Calculated properties

Formula  Space group  Functional  Mean distance from the Na site to its first shell of neighbours [Å]
Na6Fe2O5  Cm, no. 8  DFT-r2SCAN  2.448
ordered K0.4Na0.6Br  C2/m, no. 12  DFT-r2SCAN  2.924
Na2AsGeH  P21/m  r2SCAN+rVV10  2.335
NaNCO  Cm, no. 8  r2SCAN+rVV10  2.400